First-principles data

At the hybrid DFT (HSE06) level, N on O's site next to Sr on Hf's site in HfZrO4 [Pc] (polar orthorhombic phase, Hf and Zr in alternate (001) planes, charge 0, spin 1/2, on the O site with 2 Hf and 1 Zr at a mean 2.11 Å, about C1 symmetry, nucleus: Hf with 7 O at 2.03 to 2.37 Å, 3.0 Å from the atom with the most spin) (remark: the isotropic part lacks core polarization) shows a ¹⁷⁷Hf HFC principal value A_ii (lowest in magnitude) of 8.35 MHz, an intermediate-magnitude principal value of the ¹⁷⁷Hf hyperfine tensor of 8.61 MHz and a ¹⁷⁷Hf principal hyperfine coupling constant (largest in magnitude) of 13.3 MHz. At the hybrid DFT (HSE06) level, F on O's site next to Zr on Hf's site in HfO2 [Pca21] (charge 0, spin 1/2, on the O site with 3 Hf at a mean 2.10 Å, about C1 symmetry, nucleus: Hf with 7 O at 2.06 to 2.25 Å, 3.22 Å from the atom with the most spin) (remark: hardly checked against measurements for such a metal; the electron may be partly the host's own; the isotropic part lacks core polarization) shows a ¹⁷⁷Hf HFC principal value A_ii (lowest in magnitude) of -3.46 MHz, an intermediate-magnitude principal value of the ¹⁷⁷Hf hyperfine tensor of -12.0 MHz and a ¹⁷⁷Hf principal hyperfine coupling constant (largest in magnitude) of -14.6 MHz. At the hybrid DFT (HSE06) level, a Si–vacancy defect pair (Si_Hf–V_Hf) in HfSiO4 [No. 141] (charge 0, spin 1, about C1 symmetry, nucleus: Hf with 8 O at 1.98 to 2.38 Å, 3.98 Å from the atom with the most spin) (remark: the isotropic part lacks core polarization) shows a ¹⁷⁷Hf HFC principal value A_ii (lowest in magnitude) of -5.54 MHz, an intermediate-magnitude principal value of the ¹⁷⁷Hf hyperfine tensor of -5.67 MHz and a ¹⁷⁷Hf principal hyperfine coupling constant (largest in magnitude) of -6.28 MHz. According to hybrid DFT (HSE06), a Hf–vacancy defect pair (Hf_Ga–V_Ga) in β-Ga2O3 [No. 12] (charge -1, spin 1/2, on the Ga site with 4 O at a mean 1.84 Å and the Ga site with 4 O at a mean 1.84 Å, about Cs symmetry, nucleus: Hf with 6 O at 2.04 to 2.08 Å, part of the defect, 3.74 Å from the atom with the most spin) (remark: this charge is never the stable one; the isotropic part lacks core polarization) has a ¹⁷⁷Hf HFC principal value A_ii (lowest in magnitude) of -0.28 MHz, an intermediate-magnitude principal value of the ¹⁷⁷Hf hyperfine tensor of -0.45 MHz and a ¹⁷⁷Hf principal hyperfine coupling constant (largest in magnitude) of -0.47 MHz. According to hybrid DFT (HSE06), a Hf–N defect pair (Hf_Al–N_i) in AlN (charge +1, spin 1/2, about C1 symmetry, nucleus: Hf with 6 N at 2.02 to 2.68 Å, part of the defect, 2.05 Å from the atom with the most spin) (remark: the isotropic part lacks core polarization) has a ¹⁷⁷Hf HFC principal value A_ii (lowest in magnitude) of -12.9 MHz, an intermediate-magnitude principal value of the ¹⁷⁷Hf hyperfine tensor of -17.5 MHz and a ¹⁷⁷Hf principal hyperfine coupling constant (largest in magnitude) of -17.8 MHz.